DFT results

Within r²SCAN, Lu$_3$ScPb$_2$Te$_2$ (P3m1) is found to have a theoretical density of 9.06 g/cc, an energy above the lowest-energy combination of other phases of 17 meV atom⁻¹, a cohesive energy E$_c$ of 4.38 eV per atom and a density of states at the Fermi energy of 0.17 per eV per atom.

Pb2HfS4 (Cmce) was studied in r2SCAN+rVV10, where its theoretical density equals 6.88 g/cc, its energy above the lowest-energy combination of other phases equals 100 meV atom⁻¹ and its cohesive energy E$_c$ equals 4.67 eV per atom.